DFT results

At the LAK on r2SCAN geometries level, an O atom (bonded to 1 Ga and 3 Zn at 1.91 to 2.03 Å) in amorphous phase of InGaZnO4 (3 K/ps quench) (no defects, quench #8) (remark: such values missed their lab check; a learned potential made the glass) shows a quadrupole coupling C_Q of ¹⁷O of 1.99 MHz.